PBEsol on rescaled r²SCAN geometries gives decohesion at a (111) layer of iridium atoms substituting for copper in cubic Cu (Fm-3m, #225) (Γ_Ir = 4.52 nm⁻² (1 per 4 primitive 2D cells), cell charge q = 0, cleaved between atomic planes spaced by 2.06 Å) (remark: the same calculation in r2SCAN missed its lab check) a change in the relaxed work of separation per Ir atom (its segregation energy from the crystal to the new surface, negative if it embrittles) of 0.32 eV and a relative change in the relaxed work of separation (from the pure crystal's) of 7.0 %. RPBE on rescaled r²SCAN geometries gives decohesion at a (111) layer of iridium atoms substituting for aluminum in cubic Al (Fm-3m, #225) (Γ_Ir = 3.63 nm⁻² (1 per 4 primitive 2D cells), cell charge q = 0, cleaved between atomic planes spaced by 2.30 Å) (remark: the same calculation in r2SCAN missed its lab check) a change in the relaxed work of separation per Ir atom (its segregation energy from the crystal to the new surface, negative if it embrittles) of 0.22 eV and a relative change in the relaxed work of separation (from the pure crystal's) of 8.1 %.